First-principles data

When La3Pt2 (R-3) is calculated with BLYP, the density of states within about 0.4 eV of the Fermi level is 1.050 states/eV per atom.